First-principles data

Task: estimate the r2SCAN + T-matrix and Boltzmann transport result for the Ga_Si defect in zinc blende SiC (-1 charge state, 1 × 10²⁰ defects per cm³, excluding phonon scattering by free carriers) (remark: this method missed its lab check on dopants that give free carriers; may not be converged in the phonon mesh).
Answer: LTC at 300 K with the defect modelled solely by its mass difference ΔM 276 W m-1 K-1